rev-vdW-DF2 predicts that the BI3/Mo(110) adsorption system (remark: some starts fell apart, so it may be short-lived) has a smallest bond length between I of the adsorbate and Mo of the surface of 2.83 Å and a r_max(I–B), adsorbate-internal bonds of 2.22 Å.